First-principles data

Crystal  Symmetry  Case  Method  Remark  Work function φ [eV]  experimental value
intermetallic Au3Ag2Zn2 (001) surface  C2/m, No. 12  6.3 Å thick film  HSE06  doubtful  4.68  -
PtSbAs  P213  (001) surface, 9.3 Å film  revTPSS  -  4.91  -
Bi5 La6 Sb1 (010) surface  C2/m, No. 12  13.9 Å thick film  r2SCAN  -  3.50  -
yttrium hafnium phosphide (YHfP2)  R-3m, No. 166  (11-20) face, 7.6 Å thick film  HISS+SOC  -  3.60  -
intermetallic TaRuFeAl (110) surface  F-43m, No. 216  8.5 Å thick film  r2SCAN  -  4.76  -
intermetallic V4NiGa (010) surface  Cmmm, No. 65  18.6 Å thick film  HSE06  -  4.99  -
FeCo3  R-3m  (11-20) surface, 7.4 Å film  HSE06  -  4.13  -
Mg2ScSn3  Cmmm  (010) surface, 14.3 Å film  HSE06  -  3.80  -
intermetallic ScZrRh2 (110) surface  Fm-3m, No. 225  11.4 Å thick film  rev-vdW-DF2  -  4.20  -
intermetallic Zr3RhCo2Ga3 (10-10) surface  P-62m, No. 189  18.0 Å thick film  PBEsol  -  4.00  -
barium lanthanum oxide (BaLa2O2)  I4/mmm, No. 139  (101) face, 12.2 Å thick film  r2SCAN  -  2.26  -
Heusler ZrNi2Ga  Fm-3m  (110) surface, 8.5 Å film  rev-vdW-DF2  -  4.04  -
intermetallic NbPd2 (010) surface  Immm, No. 71  7.8 Å thick film  BLYP  -  3.82  -
intermetallic Sr4Ag (001) surface  I4/m, No. 87  4.0 Å thick film  r²SCAN+D3(BJ)  doubtful  2.62  -
Ti2CF2 MXene  -  nanosheet, 1L  r2SCAN  -  4.62  -
titanium tantalum aluminum carbide (Ti3TaAl2C2)  P3m1, No. 156  (11-20) face, 7.6 Å thick film  PBEsol  -  3.42  -
intermetallic RhCo2Ni (100) surface  I4/mmm, No. 139  7.1 Å thick film  PBEsol  -  4.86  -
WPt3  Pmmn  (100) surface, 6.8 Å film  HSE06  -  5.30  -
lanthanum palladium arsenide (LaPd7As2)  I4/mmm, No. 139  (100) face, 4.1 Å thick film  HSE06  -  3.90  -
intermetallic La8Ir3 (0001) surface  R-3, No. 148  8.1 Å thick film  r2SCAN  -  2.26  -
NbO-type tungsten mononitride (110) surface  -  3.9 Å thick film  r²SCAN+SOC  -  3.93  WN (phase not stated): work function = 5 eV (capacitor top electrode material)
intermetallic NiZnAl4 (110) surface  I4_1/amd, No. 141  10.2 Å thick film  BEEF-vdW  -  4.63  -
intermetallic AgCu9 (100) surface  C2/m, No. 12  12.1 Å thick film  PBEsol  -  4.41  -
intermetallic MgSc3Fe2 (101) surface  P4/mmm, No. 123  11.9 Å thick film  PBEsol  -  3.47  -
ErAgTe2  P-421m  (100) surface, 3.5 Å film  PBEsol+U+SOC  -  4.98  -
intermetallic Pd3Ag2Sn (001) surface  P2/m, No. 10  13.9 Å thick film  r2SCAN  -  4.62  -
La3Cr2N6  I4/mmm  (101) surface, 11.2 Å film  HSE06  doubtful  3.83  -
calcium iridium boride (Ca3Ir2B)  C2/c, No. 15  (110) face, 12.2 Å thick film  HSE06  -  2.88  -
ruthenium silicide (Ru2Si)  -  (010) slab, thickness ~8 Å, W replacing the outermost Ru atoms  optB88-vdW  -  4.72  -
intermetallic Au7CuAl2 (100) surface  I4/mmm, No. 139  4.1 Å thick film  SG4  doubtful  4.70  -
Hf3 S4 Se4 V1  Pm, No. 6  nanosheet, 1L  r2SCAN  -  5.98  -
intermetallic TiVMoCo (110) surface  P4mm, No. 99  10.6 Å thick film  PBEsol  -  4.46  -